Compound; Case; Method; Remark; Average length of the bonds undergoing the stretching vibration [Å]
α-quartz SiO₂(0001) slab with geminal silanols at 9.7 per nm²; band of the Si-O stretch of OH bonded to Si (3 modes per cell) at the reacting site before the step O-H* + SiMe3(NMe2) → O-SiMe3* + HNMe2, A_cell = 1.4 nm²; rev-vdW-DF2; -; 1.638
β-Si3N4(0001) with 6.0 NH2 and 6.0 NH per nm²; band of the antisymmetric C-H stretch of CH3 bonded to C (4 modes per cell) at the reacting site after the step Ru(dmbd)(CO)3 → Ru(dmbd)(CO)2* + CO (dmbd = 2,3-dimethylbutadiene), 1.5 nm² cell; rev-vdW-DF2; the product may have lower forms; 1.101
amorphous InGaZnO4 with 6.9 OH per nm²; band of the symmetric C-H stretch of CH2 bonded to C and O (3 modes per cell) at the reacting site after the step O-H* + Si(OEt)4 → O-Si(OEt)3* + EtOH, 1.2 nm² cell; rev-vdW-DF2; "one small patch, and a learned potential made the glass; the product may have lower forms"; 1.105